Calculated properties

## I4/mmm VNi3(001) on I41/amd In2S3(001)
r2SCAN+rVV10 with HSE06 band edges results
remark: this method failed a lab check: a barrier's change between two metals on one substrate
electron barrier: 0.281 eV
hole barrier: 1.65 eV

## Fm-3m Ag(111) on Pnnm CaCl2(010)
r2SCAN+rVV10 with HSE06 band edges results
remark: this method failed a lab check: a barrier's change between two metals on one substrate
electron barrier: 3.12 eV
hole barrier: 3.93 eV

## I41md TaP(001) on I-42d CaGeN2(110)
r2SCAN+rVV10 with HSE06 band edges results
remark: this method failed a lab check: a barrier's change between two metals on one substrate
electron barrier: 1.79 eV
hole barrier: 2.22 eV

## fcc Cu(111)/β-BeO2H2(101) Schottky contact
r2SCAN+rVV10 with HSE06 band edges results
remark: this method failed a lab check: a barrier's change between two metals on one substrate
electron barrier: 2.49 eV
hole barrier: 5.11 eV

## cubic TiN(100)/orthorhombic Na3AgO2(110) Schottky contact
r2SCAN+rVV10 with HSE06 band edges results
remark: this method failed a lab check: a barrier's change between two metals on one substrate
electron barrier: 0.248 eV
hole barrier: 2.05 eV

## orthorhombic RuB2(110)/tetragonal CuGaSe2(110) Schottky contact
r2SCAN+rVV10 with HSE06 band edges results
remark: this method failed a lab check: a barrier's change between two metals on one substrate
electron barrier: 0.298 eV
hole barrier: 1.07 eV

## Ag(111) bonded to polar orthorhombic hafnia-type ZrO2(110)
r2SCAN+rVV10 with HSE06 band edges results
electron barrier: 2.32 eV

## TiN(001) bonded to β-gallia-type Al2O3(100)
r2SCAN+rVV10 with HSE06 band edges results
electron barrier: 1.43 eV

## InGaP2(001) covered by PtSi
r2SCAN with HSE06 band edges results
remark: this method failed a lab check: a barrier's change between two contacts on one III–V crystal; this method failed a lab check: a barrier's change between two nitrides or other such compounds on Si or Ge
electron barrier: 0.990 eV
hole barrier: 0.743 eV

## tetragonal NbAs(103)/aragonite-type NdBO3(100) Schottky contact, lattice match 2
r2SCAN+rVV10 with HSE06 band edges results
remark: this method failed a lab check: a barrier's change between two metals on one substrate; 4f levels left out
electron barrier: 2.49 eV
hole barrier: 3.93 eV

## orthorhombic RuB2(110)/orthorhombic LaInO3(100) Schottky contact
r2SCAN+rVV10 with HSE06 band edges results
remark: this method failed a lab check: a barrier's change between two metals on one substrate
electron barrier: 0.994 eV
hole barrier: 3.36 eV

## P63/mmc Ti2AlC(0001) on F-43m BAs(110)
r2SCAN+rVV10 with HSE06 band edges results
remark: this method failed a lab check: a barrier's change between two metals on one substrate
electron barrier: 1.17 eV
hole barrier: 0.582 eV

## Cr(110) bonded to Hf-ended SrHfO3(101)
r2SCAN+rVV10 with HSE06 band edges results
electron barrier: 2.25 eV

## cubic ScPd3(100)/chalcopyrite CuBS2(110) Schottky contact
r2SCAN+rVV10 with HSE06 band edges results
remark: this method failed a lab check: a barrier's change between two metals on one substrate
electron barrier: 1.42 eV
hole barrier: 1.32 eV

## fcc Rh(100)/cubic CuI(100) Schottky contact
r2SCAN+rVV10 with HSE06 band edges results
remark: this method failed a lab check: a barrier's change between two metals on one substrate
electron barrier: 2.01 eV
hole barrier: 0.547 eV

## Im-3m Ta(100) on Pnma SrGd2O4(001)
r2SCAN+rVV10 with HSE06 band edges results
remark: this method failed a lab check: a barrier's change between two metals on one substrate; 4f levels left out
electron barrier: 0.778 eV
hole barrier: 4.31 eV